DFT results

Q: What does v2-sregTM give for Zn at the In position in Mg$_{2}$InGa in P4/mmm (dopant: Zn, 12.5%)?
A: The electronic DOS in a window of about ±0.4 eV centered on the Fermi energy is 0.373 states/eV per atom.

Task: estimate the PBEsol result for Fe substituting for V (site 1 of 4) in ZrTi3V8 in P3m1 (1 in 24).
Answer: electronic DOS in a window of about ±0.4 eV centered on the Fermi energy 1.610 states/eV per atom

Task: estimate the r2SCAN+SOC result for Sr at the Ca position in CaCu$_{4}$In in F$\bar{4}$3m (sublattice concentration 1/4).
Answer: electronic DOS in a window of about ±0.4 eV centered on the Fermi energy 0.417 states/eV per atom

Q: What does HSE06 give for B at the N position in NbCrN in P4/nmm (sublattice concentration 1/8)?
A: The electronic DOS in a window of about ±0.4 eV centered on the Fermi energy is 0.267 states/eV per atom.

Q: What does GAM give for ThSiSe in I4/mmm (remark: doubtful)?
A: The electronic DOS in a window of about ±0.4 eV centered on the Fermi energy is 0.214 states/eV per atom.

Q: What does HSE12s give for a neutral Al interstitial in YSc$_{2}$AlC in P4/mmm (30-atom supercell)?
A: The electronic DOS in a window of about ±0.4 eV centered on the Fermi energy is 0.265 states/eV per atom.

Q: What does r2SCAN give for Cl at the P position (4-fold site) in Sr$_{2}$Pd$_{4}$P$_{3}$ in I$\bar{4}$m2 (sublattice concentration 1/15)?
A: The electronic DOS in a window of about ±0.4 eV centered on the Fermi energy is 0.361 states/eV per atom.

Q: What does rev-vdW-DF2 give for Pb substituting for Bi in Ti4MoBi in C2/m (1 in 6)?
A: The electronic DOS in a window of about ±0.4 eV centered on the Fermi energy is 0.929 states/eV per atom.

Q: What does r2SCAN give for Ti3NiGe2Si2 in Pm?
A: The electronic DOS in a window of about ±0.4 eV centered on the Fermi energy is 0.556 states/eV per atom.

Q: What does HSE06 give for Al at the Mo position in Cr3Si-type Mo$_{3}$Sn (sublattice concentration 1/24)?
A: The electronic DOS in a window of about ±0.4 eV centered on the Fermi energy is 0.441 states/eV per atom.

Task: estimate the HSE06 result for Re at the Mo position in Cr3Si-type Mo$_{3}$Al (sublattice concentration 1/24).
Answer: electronic DOS in a window of about ±0.4 eV centered on the Fermi energy 0.380 states/eV per atom

Q: What does r2SCAN+SOC give for Ti$_{4}$Pd$_{2}$SiGe$_{3}$ in Amm2?
A: The electronic DOS in a window of about ±0.4 eV centered on the Fermi energy is 0.605 states/eV per atom and the formation energy referenced to the P4/mbm phases of Ti$_{2}$PdSi$_{2}$ and Ti$_{2}$PdGe$_{2}$ is 1.620 meV per atom.

Task: estimate the r2SCAN result for neutral Au on the Pt site (next to 4 Cu and 8 Pt) in Pt$_{4}$AuCu in P4/mmm (24-atom supercell).
Answer: electronic DOS in a window of about ±0.4 eV centered on the Fermi energy 0.966 states/eV per atom

Task: estimate the HSE06+D3(BJ) result for As at the S position (next to 1 Mo and 2 W) in SnW$_{2}$MoS$_{8}$ in Pmm2 (sublattice concentration 1/16).
Answer: electronic DOS in a window of about ±0.4 eV centered on the Fermi energy 0.213 states/eV per atom

Q: What does HSE06 give for a neutral Al vacancy defect in Y$_{6}$Al$_{2}$N in Fm$\bar{3}$m (36-atom supercell)?
A: The electronic DOS in a window of about ±0.4 eV centered on the Fermi energy is 0.700 states/eV per atom.

Q: What does r2SCAN give for neutral B in an interstitial position in YNiGe in Pnma (24-atom supercell)?
A: The electronic DOS in a window of about ±0.4 eV centered on the Fermi energy is 0.465 states/eV per atom.